DFT results

[r²SCAN+rVV10] K2EuSiSe5 (space group P21/c): spin moment per Eu atom = 6.83 Bohr magnetons